Simulation summary

| compound | system | theory | min. nonbonded d(F···B), F in adsorbate, B in surface [Å] | largest change in d(S–F) from the free to the adsorbed molecule [Å] |
|---|---|---|---|---|
| SF6/h-BN (freestanding monolayer) | not dissociated, surface concentration 0.74E14 cm-2 | r2SCAN+rVV10 | 3.12 | -0.001 |